Simulation summary

With HSE06 (partly with r²SCAN force constants) + T-matrix and Boltzmann transport, we obtain for a Ge_Ga center in zinc-blende GaP (charge +1, no free-carrier scattering, 1e20 defects/cm³) (remark: the same calculation in r2SCAN missed its lab check on dopants that give free carriers; the defect's scattering is probably a little low) a phonon thermal conductivity at 300 K with defect-induced force-constant changes but no mass difference of 103 W/m·K.